HSE06 on r2SCAN+rVV10 geometries run on tetragonal P42/nmc HfO2 with La and Nb substituting 6.25% and 6.25% of the cations, respectively, clamped to the polar phase's (001) plane at 0% biaxial strain, in its own lowest orientation, one quasi-random Hf28La2Nb2O64 cell (remark: not checked against measurements; the tetragonal cell is distorted, and is tetragonal only on average) finished: ΔE_HOMO relative to the polar Pca2_1 film, aligned at the anions = -0.04 eV, conduction band minimum relative to that of the polar Pca21 film (aligned at the anions) = 0.11 eV
HSE06 on r2SCAN+rVV10 geometries run on antipolar orthorhombic Pbca ZrO2 with a tin cation fraction of 6.25%, clamped to the polar phase's (111) plane at 0% biaxial strain, in its own lowest orientation, one quasi-random Zr30Sn2O64 cell (remark: not checked against measurements) finished: ΔE_HOMO relative to the polar Pca2_1 film, aligned at the anions = -0.11 eV, conduction band minimum relative to that of the polar Pca21 film (aligned at the anions) = -0.16 eV